Calculated properties

At the PBEsol+SOC level, Ti$_2$CuPdAl$_2$ [C2/m] shows a density of states within about 0.2 eV of the Fermi level of 0.882 states/eV per atom, a largest spin moment on one atom of 0.695 μB and a largest orbital moment on one atom, in size of 0.007 μB. At the MS0 level, NaO$_3$ [Imm2] shows a density of states within about 0.2 eV of the Fermi level of 0.355 states/eV per atom and a mean Fermi velocity of 2.113 10⁵ m/s.